Computed values

| Crystal | Space group | Case | Functional | Result |
|---|---|---|---|---|
| InGa7Se7S | P3m1 | +3% biaxial strain in the (0001) plane, other dimensions held | HSE06@PBE | calculated band gap 1.00 eV |
| Ir3Co | I4/mmm | -2% uniaxial strain along [001] | MACE-MPA-0 (machine-learned potential) | energy relative to the unstrained cell 7.248 meV/atom; uniaxial stress, positive in tension -8.493 GPa |
| Cu₃In₂Sn | #38 | - | r²SCAN | density of states within about 0.2 eV of the Fermi level 0.346 states/eV per atom |
| VAu2 | Cmcm | -1.5% biaxial strain in the (001) plane | HSE | calculated band gap 0.00 eV |
| AgAl4 | R-3m | -2.4% uniaxial strain along [1-100] | r²SCAN | density of states within about 0.2 eV of the Fermi level 0.287 states/eV per atom; energy relative to the unstrained cell 3.180 meV/atom; uniaxial stress, positive in tension -2.828 GPa |
| Mo₄SiC₂P | #187 | - | PET-OMat-S (machine-learned potential) | volume 12.7 Å³/atom |
| Cd₃HgZn₄Te₈ | #160 | - | GGA-PBEsol | energy of formation -0.34 eV/atom |
| HfW₂CrN₂ | #99 | - | MACE-MPA-0 (machine-learned potential) | lowest optical phonon at the zone centre (negative if imaginary) 73.14 cm⁻¹ |